First-principles data

A sheet of monoclinic HfNb2Te6 (space group C2/m) (1L nanosheet) was studied in rVV10, where its electron work function equals 4.90 eV.
Within SOGGA, a (100) slab of tetragonal U2Pd2In (space group P4/mbm) (film thickness 11.2 Å) is found to have an average DOS within approximately ±0.2 eV of the Fermi level of 2.820 states/eV per atom, a spin polarisation in the vicinity of the Fermi level of 73.13 % and a largest single-site spin moment (m_max) of 2.572 μ_B.
A (100) slab of monoclinic MgAg8In2 (space group C2/m) (film thickness 14.3 Å) was studied in r²SCAN, where its nearest-neighbor distance averaged over all atoms equals 2.863 Å, its film thickness (nucleus to nucleus) equals 13.52 Å and its smallest interatomic separation equals 2.848 Å.
Within PBEsol, Sc8As3PSb4 (space group I4/mmm) is found to have a computed bandgap energy of 0.00 eV.